First-principles data

Task: estimate the r2SCAN+rVV10 result for SBr2 in Aea2.
Answer: density 3.36 g/cm^3, formation energy with respect to competing phases 140 meV/atom and cohesive energy 1.92 eV/atom

Q: What does r²SCAN give for double perovskite Ca2FeWO6 in P21/c?
A: The computed band-gap energy is 0.00 eV.

Q: What does r2SCAN+rVV10 give for cubic Cs<sub>2</sub>InIO<sub>6</sub> in #225?
A: The formation energy per atom is -1.13 eV/atom.

Q: What does GGA-PBE give for orthorhombic SiB<sub>4</sub>N<sub>5</sub> in #44?
A: The computed smallest valence-to-conduction band separation at the same k-point is 3.78 eV.

Task: estimate the r²SCAN result for tetragonal Mo<sub>4</sub>FeNiB<sub>4</sub> in #128.
Answer: total magnetic moment per atom 0.00 μB/atom

Q: What does r²SCAN give for tetragonal LaIr<sub>2</sub>SnSi in #129?
A: The formation energy per atom is -0.93 eV/atom.

Q: What does r2SCAN+rVV10 give for monoclinic cesium hexabromoniobate(V) (CsNbBr<sub>6</sub>) in #15?
A: The formation energy per atom is -1.33 eV/atom.

Q: What does r2SCAN+rVV10 give for triclinic Re<sub>2</sub>O<sub>4</sub>Cl<sub>5</sub> in #1 (remark: the magnetic order is undecided)?
A: The total magnetic moment per atom is 0.09 μB/atom.

Q: What does GGA-PBE give for tetragonal MnNi<sub>2</sub>Cu in #139?
A: The density is 8.44 g/cm^3, the formation energy with respect to competing phases is 50 meV/atom, the cohesive energy is 4.28 eV/atom and the N(E<sub>F</sub>) is 1.19 per eV per atom.

Q: What does r2SCAN+rVV10 give for CsMgBi in P63/mmc?
A: The total magnetic moment per atom is 0.00 μB/atom.

Task: estimate the HSE result for TlI in I41/a.
Answer: computed band-gap energy 2.90 eV
In the lab, TlI (Cmcm) shows a band gap of 2.8 eV.

Task: estimate the r²SCAN result for HfTaFe4 in F-43m.
Answer: largest atom-resolved magnetic moment 2.39 Bohr magnetons, magnetic polarization J 1.04 T, magnitude of the spin polarisation P at the Fermi energy 2 % and energy advantage of parallel spin alignment over the best alternative arrangement 87 meV per magnetic atom

Q: What does r²SCAN give for tau-Ta<sub>2</sub>Co<sub>21</sub>B<sub>6</sub> (remark: the magnetic order is undecided)?
A: The largest atom-resolved magnetic moment is 2.11 Bohr magnetons, the magnetic polarization J is 1.01 T and the magnitude of the spin polarisation P at the Fermi energy is 40 %.

Q: What does HSEsol give for monoclinic BaAgSe<sub>2</sub> in #12?
A: The mean atomic volume is 27.7 Å^3/atom.

Q: What does r2SCAN+rVV10 give for tetragonal potassium hexachlorotungstate(IV) (K<sub>2</sub>WCl<sub>6</sub>) in #87?
A: The mean atomic volume is 25.8 Å^3/atom.

Task: estimate the r2SCANh result for tetragonal LiCaTaS<sub>4</sub> in #82.
Answer: total magnetic moment per atom 0.00 μB/atom

Task: estimate the r²SCAN result for Tl3VO4 in Imm2.
Answer: formation energy per atom -1.68 eV/atom

Q: What does r²SCAN give for tetragonal Rb<sub>4</sub>Sn<sub>9</sub> in #107?
A: The formation energy per atom is -0.26 eV/atom.

Q: What does r2SCAN+rVV10 give for monoclinic Ba<sub>2</sub>Si<sub>6</sub>P<sub>6</sub>S<sub>5</sub> in #5?
A: The mean atomic volume is 21.7 Å^3/atom.

Task: estimate the r²SCAN result for Ni3InGaSe2 in R-3m (remark: the magnetic order is undecided).
Answer: largest atom-resolved magnetic moment 0.11 Bohr magnetons, magnetic polarization J 0.03 T, magnitude of the spin polarisation P at the Fermi energy 20 % and energy advantage of parallel spin alignment over the best alternative arrangement 1 meV per magnetic atom

Q: What does r²SCAN give for trigonal Eu<sub>2</sub>AlH<sub>6</sub>Cl in #164?
A: The density is 4.32 g/cm^3, the formation energy with respect to competing phases is 117 meV/atom and the cohesive energy is 3.03 eV/atom.

Q: What does rev-vdW-DF2 give for monoclinic LiSbS<sub>2</sub> in #15?
A: The total magnetic moment per atom is 0.00 μB/atom.

Task: estimate the r²SCAN result for monoclinic MnReO<sub>4</sub> in #8.
Answer: mean atomic volume 10.9 Å^3/atom

Task: estimate the r2SCAN+U result for tetragonal La<sub>2</sub>Cr<sub>2</sub>O<sub>5</sub> in #84.
Answer: computed smallest valence-to-conduction band separation at the same k-point 2.34 eV

Q: What does a learned potential (on structures that it relaxed and DFT didn't) give for tetragonal Na<sub>2</sub>BaSiO<sub>4</sub> in #121 (ion: Na, by: vacancy, directions: 1)?
A: The vacancy-mediated Na migration barrier (MLIP) is 0.75 eV.

Q: What does optB86b-vdW give for tetragonal Na<sub>2</sub>AgBr<sub>3</sub> in #129?
A: The mean atomic volume is 27.0 Å^3/atom.

Q: What does r²SCAN give for rhombohedral ScZrTaB<sub>6</sub> in #160?
A: The modulus of rigidity is 250 GPa and the modulus of elasticity is 566 GPa.

Q: What does r²SCAN give for hexagonal HfIr<sub>2</sub> in #194?
A: The formation energy per atom is -0.73 eV/atom.

Task: estimate the r2SCAN+rVV10 result for orthorhombic KCuSc<sub>2</sub>S<sub>4</sub> in #63.
Answer: formation energy per atom -1.78 eV/atom

Q: What does r²SCAN give for monoclinic Tb<sub>2</sub>FeSi<sub>2</sub> in #12?
A: The density is 7.30 g/cm^3, the formation energy with respect to competing phases is 28 meV/atom and the N(E<sub>F</sub>) is 0.45 per eV per atom.

Task: estimate the HSE result for tetragonal K<sub>2</sub>CuAlP<sub>2</sub> in #84.
Answer: formation energy per atom -0.54 eV/atom

Q: What does GGA-PBE give for LiCoAlH5 in P4/nmm?
A: The formation energy per atom is -0.21 eV/atom.